Calculated properties

At the hybrid DFT (HSE06) level, a neutral strontium vacancy in Ti3TaSr4O12 (space group Im-3m, cubic) (relative to the pure elements, supercell of 40 atoms) (remark: doubtful: it includes the strain energy of another functional's geometry) shows a formation energy of 2.9 eV. At the DFT (LDA) level, a (1 1 0)-oriented ZnRhSb surface (space group F-43m, cubic) (thickness t = 17.1 Å) (remark: doubtful: it includes the strain energy of another functional's geometry) shows a specific surface energy of 1.2 J/m2. According to HSE12s, ZnCuSr (space group P-62m, hexagonal) has a calculated band gap of 0.0 eV. At the DFT (r2SCAN) level, MgTl2MnF6 (space group Fm-3m) shows an a-axis length of 8.307 Å. At the MACE-MPA-0+D3(BJ) (machine-learned potential) level, HfZr2TiSi4O16 (space group P-4m2) shows an average volume per atom of 11 Å^3/atom. At the DFT (r2SCAN) level, a (1 0 0)-oriented RhIrBaP2 surface (space group I-4m2, tetragonal) (thickness t = 5.9 Å) (remark: doubtful: the cells may differ in a second way, such as a distortion that only some of them made, so their differences needn't come from the stated change) shows a specific surface energy of 1.1 J/m2. According to BEEF-vdW, a (1 0 0)-oriented SnMg7 surface (space group I4/mmm, tetragonal) (thickness t = 8.9 Å) has a work function φ of 3.9 eV. At the PET-OMAD-S (machine-learned potential) level, Nb5IrRh4 (space group P4/mmm) shows an enthalpy of formation of -0.4 eV/atom. According to DFT (PBEsol), a (11-20)-oriented ZnCuIrSr surface (space group R3m, rhombohedral) (thickness t = 4.3 Å) has a specific surface energy of 1.2 J/m2. According to DFT (r2SCAN), a neutral Co vacancy in V2Co2Zn (space group P4/mbm) (30-atom cell) has an average nearest-neighbor outward relaxation at the defect site of -0.057 Å and a largest displacement magnitude among host-lattice atoms of 0.176 Å. At the SevenNet-0 (machine-learned potential) level, Co2MoTi3Ge3 (space group Amm2, orthorhombic) shows a B_0 of 158 GPa. According to DFT (PBEsol), a (1 1 0)-oriented AgNaC2 surface (space group P4/mmm, tetragonal) (thickness t = 15.8 Å) has a calculated band gap of 1.2 eV.